Computed values

W5Mo (C2/m), (110) surface, 12.0 Å film by vdW-DF2 -> density of states within about 0.2 eV of the Fermi energy 0.754 states/eV per atom
tetragonal Ba4Mg3Ag (No. 123), (110) surface, film thickness 5.9 Å by r²SCAN -> density of states within about 0.2 eV of the Fermi energy 1.028 states/eV per atom
monoclinic Sc4FeBi (No. 15), (010) surface, film thickness 12.4 Å by optB88-vdW -> density of states within about 0.2 eV of the Fermi energy 1.079 states/eV per atom
LaTaSi3, (11-20) surface slab, ~9 Å thick, indexed on the ordered crystal's axes by N12 -> density of states within about 0.2 eV of the Fermi energy 0.747 states/eV per atom
monoclinic CuNi3Sn2Sb (No. 8), (010) surface, film thickness 8.0 Å by HSE -> density of states within about 0.2 eV of the Fermi energy 0.421 states/eV per atom
Ba2AuN2 (C2/c), (010) surface, 8.5 Å film by GGA-PBEsol -> density of states within about 0.2 eV of the Fermi energy 0.600 states/eV per atom
RuNbO4 (P-421m), (001) surface, 11.5 Å film by r²SCAN -> density of states within about 0.2 eV of the Fermi energy 0.367 states/eV per atom
In2Au2Sn (P-3m1), (0001) surface, 12.8 Å film by r²SCAN (remark: doubtful) -> density of states within about 0.2 eV of the Fermi energy 0.392 states/eV per atom
CoPdNi3 (Cm), (010) surface, 5.1 Å film by r²SCAN -> density of states within about 0.2 eV of the Fermi energy 0.932 states/eV per atom, spin polarization ratio near the Fermi energy -62.65 %, maximum site-projected spin moment 2.183 μ_B
Au5Al, (10-10) surface slab, film thickness ca. 13 Å, Miller–Bravais indices {11-20} in the hexagonal parent, Cu substitution at the outermost Au positions by HISS -> density of states within about 0.2 eV of the Fermi energy 0.300 states/eV per atom
tetragonal Pt4In (No. 87) by r2SCAN+SOC -> density of states within about 0.2 eV of the Fermi energy 0.779 states/eV per atom
tetragonal AuCuIn4 (No. 123), (101) surface, film thickness 7.4 Å by r2SCAN+D4 (remark: doubtful) -> density of states within about 0.2 eV of the Fermi energy 0.467 states/eV per atom
full-Heusler HfNi2Sn (No. 225), (110) surface, film thickness 8.8 Å by r²SCAN -> density of states within about 0.2 eV of the Fermi energy 0.675 states/eV per atom
orthorhombic Ta2Si (No. 62), (100) surface, film thickness 10.1 Å by HSE -> density of states within about 0.2 eV of the Fermi energy 0.400 states/eV per atom
orthorhombic Ni2CuAl (No. 47) by WC -> density of states within about 0.2 eV of the Fermi energy 0.357 states/eV per atom, mean carrier speed at the Fermi energy 5.597 10⁵ m/s
orthorhombic NbW (No. 65) by r²SCAN -> density of states within about 0.2 eV of the Fermi energy 0.668 states/eV per atom, mean carrier speed at the Fermi energy 7.089 10⁵ m/s
tetragonal Mn2Ge (No. 139) by DFT-LDA -> density of states within about 0.2 eV of the Fermi energy 1.046 states/eV per atom, spin polarization ratio near the Fermi energy -36.59 %, maximum site-projected spin moment 3.670 μ_B
tetragonal NiCuTe (No. 129), (001) surface, film thickness 11.5 Å by SCAN+rVV10 -> density of states within about 0.2 eV of the Fermi energy 0.597 states/eV per atom
tetragonal BaYBi (No. 139), (100) surface, film thickness 9.8 Å by MVS -> density of states within about 0.2 eV of the Fermi energy 1.043 states/eV per atom
orthorhombic Ca2GaSi (No. 38) by HSE -> density of states within about 0.2 eV of the Fermi energy 0.213 states/eV per atom, mean carrier speed at the Fermi energy 6.015 10⁵ m/s
SrTl3, (111) surface slab, film thickness ~8 Å by HSEsol (remark: doubtful: the k-mesh, or the interpolation on it, may be too coarse) -> density of states within about 0.2 eV of the Fermi energy 0.606 states/eV per atom
L12 FePd3 (No. 221) by HSE03 -> density of states within about 0.2 eV of the Fermi energy 0.368 states/eV per atom, spin polarization ratio near the Fermi energy -44.74 %, maximum site-projected spin moment 3.828 μ_B; vs lab value: ordered moment 2.72 μB (Cu3Au type, for Fe, ordered state)
tetragonal Hf2CN (No. 129) by mBEEF -> density of states within about 0.2 eV of the Fermi energy 0.180 states/eV per atom
tetragonal Y5PtTe4 (No. 139), (110) surface, film thickness 11.9 Å by HSE -> density of states within about 0.2 eV of the Fermi energy 0.423 states/eV per atom
orthorhombic La2Au (No. 62), (001) surface, film thickness 4.7 Å by GGA-PBEsol -> density of states within about 0.2 eV of the Fermi energy 1.788 states/eV per atom
tetragonal CaLa2O2 (No. 139), (101) surface, film thickness 12.0 Å by HSE -> density of states within about 0.2 eV of the Fermi energy 0.551 states/eV per atom
WReTe4 (P-1), sheet, 2 layers by rev-vdW-DF2 -> density of states within about 0.2 eV of the Fermi energy 0.320 states/eV per atom
Nb10Ge7 (P-31m), (10-10) surface, 13.4 Å film by GGA-PBEsol -> density of states within about 0.2 eV of the Fermi energy 0.698 states/eV per atom
tetragonal Ag2Sn (No. 139) by r2SCAN+SOC -> density of states within about 0.2 eV of the Fermi energy 0.324 states/eV per atom
LaSc2Al3, (110) surface slab, ~12 Å thick, indexed on the ordered crystal's axes, outermost Al replaced by In by r²SCAN -> density of states within about 0.2 eV of the Fermi energy 0.684 states/eV per atom
LaPdNiSb2 (P4/nmm), (100) surface, 9.1 Å film by HSE -> density of states within about 0.2 eV of the Fermi energy 0.405 states/eV per atom
tetragonal Ti2PdNi2 (No. 127), (100) surface, film thickness 10.1 Å by TM -> density of states within about 0.2 eV of the Fermi energy 0.792 states/eV per atom